Computed values

According to PBEsol, a (100) slab of Sr$_{2}$CdSb$_{2}$ (Cmc2$_{1}$) (4.7 Å film) has a theoretical band gap of 0.63 eV.
According to HSE12s, the (110) surface of MgAu2Bi (P4/mmm) (12.1 Å film) has a theoretical band gap of 0.00 eV.
According to HSE06+D3, InAlS$_{3}$ (Cmc2$_{1}$) has a volume of 22.5 Å³/atom.
According to r²SCAN, AgHg$_{2}$InS$_{4}$ (Cm) has a shortest interatomic distance of 2.441 angstrom.
According to PBEsol, Mn$_{2}$Co$_{2}$Ni$_{2}$Au$_{2}$N (Fmmm) has a volume of 11.6 Å³/atom.
According to r²SCAN+D3(BJ), ZrTiNi$_{4}$Te$_{6}$ (Pm) has an E$_{f}$ of -0.56 eV/atom.
According to LDA, a neutral Si monovacancy (next to 1 C) in Si$_{3}$CGe$_{2}$ (C222$_{1}$) (24-atom cell, from the pure elements) (remark: doubtful: it includes the strain energy of another functional's geometry) has an E$_{f}$ of 2.54 eV.
According to LDA, a neutral Sb monovacancy (site 3 of 4) in Sb$_{4}$SSe$_{3}$Te$_{2}$ (Cm) (30-atom cell, from the pure elements) (remark: doubtful: it includes the strain energy of another functional's geometry) has an E$_{f}$ of 2.58 eV.
At the r²SCAN level, a (10-11) slab of SrSn$_{2}$Ge$_{2}$ (P-3m1) (10.6 Å film) shows a surface energy γ of 0.45 J/m².
According to PBEsol, I substituting for Te (next to 3 Pb and 3 Sn) in Pb3SnTe4 (R-3m) (1 in 16) has a substitutional energy of 0.08 eV.
According to r²SCAN, a (010) slab of ScTi$_{2}$N$_{2}$ (Immm) (10.3 Å film) has a work function Φ of 3.01 eV.
At the r²SCAN level, a (001) slab of V$_{11}$Ru (Immm) (12.5 Å film) shows a work function Φ of 4.86 eV.
According to r²SCAN, Co$_{4}$Cu$_{3}$ (R-3m) has a theoretical band gap of 0.00 eV.
At the PBEsol level, CaCo$_{2}$Sb$_{2}$ (I4/mmm) shows a theoretical band gap of 0.00 eV.
According to evGW0@r²SCAN, Cd$_{5}$Zn$_{3}$Se$_{8}$ (Cm) has a theoretical largest E$_{g}$ near the Fermi energy of 1.683 eV and a theoretical gap between the highest occupied and lowest unoccupied levels of 1.683 eV.
At the r²SCAN level, Ga$_{3}$Al$_{2}$AsNP$_{3}$ (C222$_{1}$) shows a density ρ of 4.011 g cm⁻³, an average nearest-neighbor distance of 2.171 angstrom, a lattice parameter a of 5.313 angstrom, a b-axis lattice constant of 26.10 angstrom, a c lattice constant of 5.314 angstrom and an average distance from N to its 4 nearest neighbors of 1.994 angstrom.
According to r²SCAN+SOC, a (100) slab of YbCu$_{2}$Si$_{2}$ (I4/mmm) (7.8 Å film) (remark: doubtful: it includes the strain energy of another functional's geometry) has a surface energy γ of 1.64 J/m².
According to DD-r²SCANH, In5GaP3As3 (Pm) has a theoretical largest E$_{g}$ near the Fermi energy of 0.855 eV and a theoretical gap between the highest occupied and lowest unoccupied levels of 0.855 eV.
According to r²SCAN, a neutral As monovacancy (site 2 of 3) in GaAl$_{5}$As$_{3}$Sb$_{3}$ (Pm) (24-atom cell) (remark: doubtful) has a net spin magnetisation per cell of 0.929 μB.
At the MACE-MPA-0 (machine-learned potential) level, Nb2WMo6 (C2/m) shows a volume of 16.2 Å³/atom.
According to LDA, a neutral Sb-on-Te antisite defect in Sb$_{3}$Te$_{2}$ (R-3m) (65-atom cell) has a mean density of states in a window of roughly ±0.4 eV centred on E$_{F}$ of 0.530 states/eV per atom.
According to PBEsol, a (100) slab of Ba$_{6}$Au$_{2}$Al (Fmmm) (11.4 Å film) has a mean density of states in a window of roughly ±0.2 eV centred on E$_{F}$ of 0.978 states/eV per atom.
At the PET-MAD-S 1.6 (machine-learned potential) level, BaAl2Po4 (I422) shows a single-crystal elastic constant C44 of 15.91 GPa, an isotropic Poisson ratio (VRH) of 0.241, a longitudinal wave velocity of the polycrystalline aggregate of 2.510 km s⁻¹, a transverse acoustic velocity v$_{T}$ in polycrystalline form of 1.465 km s⁻¹ and a Debye temperature from elastic wave velocities of 143.0 K.
According to r²SCAN, Rb$_{2}$IrO$_{2}$F$_{4}$ (C2/m) has a shortest interatomic distance of 1.780 angstrom.